DFT results

According to DFT-HSE06, a Mn-on-Hf substitution (MnHf) in monoclinic HfO2 (P21/c) (charge 0, spin 3/2, about C1 symmetry, nucleus: Mn with 6 O at 1.84 to 2.16 Å, part of the defect and with the most spin) (remark: not checked against measurements; the sign means little, as η is near 1) has a ⁵⁵Mn NQCC (eQV_zz/h) of 14.2 MHz and a η_EFG of 0.94.
According to DFT-HSE06, a Mn-on-Si substitution (MnSi) in 4H-SiC (4H polytype, charge +1, spin 1, on the hexagonal site of Si, about C3v symmetry, nucleus: Mn with 4 C at 1.91 to 1.92 Å, part of the defect and with the most spin) (remark: not checked against measurements; may be spin-contaminated) has a ⁵⁵Mn NQCC (eQV_zz/h) of 2.20 MHz and a η_EFG of 0.00.
At the r2SCAN on HSE06 geometries level, a substitutional Mn impurity (MnSi) in diamond cubic Si (charge -2, spin 5/2, about Td symmetry, nucleus: Mn with 4 Si at 2.43 to 2.44 Å, part of the defect and with the most spin) (remark: not checked against measurements) shows a ⁵⁵Mn NQCC (eQV_zz/h) of 0.00 MHz.